| Compound | Symmetry | Functional | Result |
|---|---|---|---|
| orthorhombic HfGeSe3 | #62 | r2SCAN+rVV10 | shear modulus 16 GPa; Young's modulus 40 GPa |
| orthorhombic RbOH (rubidium hydroxide) | #36 | r2SCAN | bulk modulus 26 GPa |